* Rh/Rh(111), single adatom at an A-type step with alternating Rh and Zn edge atoms: transition-state theory on PBEsol (remark: the same calculation in r2SCAN+rVV10 missed its lab check on barriers; the added element's arrangement is assumed; the prefactor is assumed, and may be tenfold off) step-edge exchange rate per path for adatom descent at 25 °C 3.7e+08 s⁻¹, step-edge exchange rate per path for adatom descent at 100 °C 2.1e+09 s⁻¹, step-edge exchange rate per path for adatom descent at 250 °C 1.5e+10 s⁻¹, step-edge exchange rate per path for adatom descent at 400 °C 4.4e+10 s⁻¹